DFT results

When C₄H₆DyFO₆ (C2/m, No. 12) is calculated with r²SCAN+rVV10, the mass density is 3.27 g/cm³.
When Zn₂Cu₂MgLa (P3̄m1, No. 164) is calculated with DFT (r2SCAN) (remark: elastically unstable), the mass density is 6.25 g/cm³.
When PtPd₄Mg₅ (P4/mmm, No. 123) is calculated with DFT (r2SCAN) (remark: elastically unstable), the mass density is 7.88 g/cm³.
We ran DFT (r2SCAN) on 6H-perovskite Ru₂BiBa₃O₉ and found that its mass density is 7.08 g/cm³.
We ran DFT (r2SCAN) on Sn₃La₅C (P6₃/mcm, No. 193) and found that its mass density is 6.41 g/cm³.
When NaCrTiS4 (Cm) is calculated with DFT (r2SCAN), the mass density is 2.92 g/cm³.
When AlInSrF₆ (P312, No. 149) is calculated with DFT (r2SCAN) (remark: elastically unstable), the mass density is 3.58 g/cm³.
When SnGaIn₄ (P4/mmm, No. 123) is calculated with DFT (r2SCAN) (remark: elastically unstable), the mass density is 7.10 g/cm³.